DFT results

In diffusion along the Σ3(112)[1-10] symmetric tilt GB in bcc Mo | PBEsol (remark: the same calculation in r2SCAN missed its lab check) | E_m(In_Mo–V_Mo) along [1-10] 1.64 eV | E_m(In_Mo–V_Mo) along [11-1] 1.38 eV
aqueous ZrF₃-OZr(OH)₃ + H₂O₂ reaction (Zr–O cleaved, etchant O–O bond preserved, ZrO₂ cluster model), 3 additional explicit water molecules, 1 M etchant, pathway in which the metal first binds the incoming group | r2SCAN-D4/SMD//B3LYP-D4 (remark: this method missed its lab check; in ωB97M-V/SMD it lies below a neighboring minimum, so is no barrier from that side; includes the metal's uptake of water; the metal may hold too few waters; forms with a further bridge, which can be much lower, were left out) | Gibbs free energy of TS3 (H transfer) relative to the separated reactants at 25 °C -120.6 kJ/mol
a-InGaZnO (In:Ga:Zn = 2:3:1), O atom (bonded to 2 In and 1 Ga; to 3 In and 1 Ga without the defect; 3.40 Å from the defect) at interstitial H (charge +1; as a hydroxyl; nearest metals Ga at 2.4 Å, In at 2.5 Å, Ga at 2.5 Å, Ga at 2.8 Å and Ga at 3.0 Å) | r2SCAN (remark: such values missed their lab check; a learned potential made the glass; includes a lasting rearrangement of the glass) | ¹⁷O QCC (C_Q) -3.62 MHz | quadrupole asymmetry parameter η 0.76
Ga on Al's site near the interface of Al2O3 on Al0.25Ga0.75N(0001), 2.2 Å into the amorphous Al2O3 from interface 1, the Ga face, (0001), of Al0.25Ga0.75N against Al2O3, at a site bonded to 5 O, Fermi level at the VBM of Al0.25Ga0.75N, against α-Ga and fcc Al | r2SCAN (remark: one site in one model; not checked against measurements) | formation energy (q = 0) 2.86 eV
HCO* dissociation to CH* + O* at the (100) surface of iridium | harmonic transition-state theory on optB88-vdW//rev-vdW-DF2 (remark: the same calculation in rev-vdW-DF2 missed its lab check on barriers) | base-10 logarithm of the forward reaction rate constant in s⁻¹ at 200 °C 6.9 | base-10 logarithm of the forward reaction rate constant in s⁻¹ at 300 °C 8.0 | base-10 logarithm of the forward reaction rate constant in s⁻¹ at 400 °C 8.8 | log10 of the reverse rate constant in s⁻¹ at 300 °C, per site at unit coverages 5.2
HfO₂, O PKA, baddeleyite-type monoclinic phase with a < b < c and β = 99°, 192-atom cell, T = 0 K, one run, primary knock-on atom bonded to 4 Hf, launched with 42.8 eV at ~3° off [100] and 61° from head-on with a bonded neighbour, aimed to miss the O atom 2.8 Å ahead by 1.1 Å | HSE06 on r2SCAN geometries (remark: not checked against measurements) | trajectory maximum of E_pot − E_pot(perfect crystal) 30.48 eV
AlN, pair made of a Zn-on-Al substitution and an Al vacancy (ZnAl–VAl), charge -1, spin 3/2, about Cs symmetry, nucleus: Al with 4 N at 1.84 to 1.89 Å, 1.84 Å from the atom with the most spin, mean of 2 alike | PBEsol on HSE06 geometries (remark: the isotropic part lacks core polarization) | a_iso(²⁷Al) -7.70 MHz | b(²⁷Al) = (A_∥ − A_iso)/2 0.51 MHz
bilayer of GaSe-type Ga2SSe (S-Ga-Ga-Se from the bottom) on H-MoTe2 in AbA BaaB stacking, stacking written from the bottom layer up, anion sites capitalized, lattice mismatch fully accommodated by strain | optB86b-vdW (remark: not checked against measurements; sensitive to the choice of valence shells) | interlayer distance between facing atomic planes 3.315 Å
clean diamond (001) 2x1, neutral Sn atom on C's site, 1.01 nm² surface cell | r2SCAN+rVV10 (remark: includes a rearrangement of the surface; its electronic state is in doubt) | q(Sn) from Bader partitioning, layer 2 1.01 e | Bader charge of the Sn atom (in the third atomic layer (under a dimer row)) 1.97 e | Sn Bader charge, sixth atomic layer 1.77 e
O-covered W(110) (0.50 ML, threefold sites, 2×1), Cl atom (bonded to 3 W of the surface) of the adsorbed product of the step HfCl4 → HfCl3* + Cl*, coverage = 0.88/nm2 | r2SCAN on r2SCAN+rVV10 geometries (remark: the product may have lower forms) | Cl Bader charge (ground state) -0.55 e | atoms-in-molecules (AIM) charge on Cl with the core vacancy present and its charge counted -0.04 e | increase in the adsorbate's Bader electron population with the core hole (an overestimate of the charge transfer) 0.53
anatase (TiO₂), Co-on-Ti substitution (CoTi), charge +1, spin 1, about Cs symmetry, nucleus: O with 1 Co at 1.80 Å and 2 Ti at 2.20 to 2.40 Å, 1.8 Å from the atom with the most spin | HSE06 (remark: a lower, rearranged state exists) | smallest-magnitude principal value of the ¹⁷O hyperfine tensor 24.6 MHz | intermediate-magnitude principal value of the ¹⁷O hyperfine tensor 37.7 MHz | principal component of A(¹⁷O) with the largest absolute value -158 MHz | core correction A_1c to the ¹⁷O Fermi-contact hyperfine coupling 60.3 MHz
gas-phase abstraction reaction of Cl atoms with B(CH₃)₃ to give B(CH₂)(CH₃)₂ and HCl | PW6B95-D3(BJ)//ωB97X-D3(BJ) | Δ_rH(298 K) -30.1 kJ/mol